Computed values

formula  symmetry  functional  remark  energy of mixing from TiNi2Al5 and TiCo2Al5 in the I4/mmm structure [meV/atom]
Ti₂CoNi₃Al₁₀  Amm2  rMS-RPBEl  doubtful: it includes the strain energy of another functional's geometry  1.611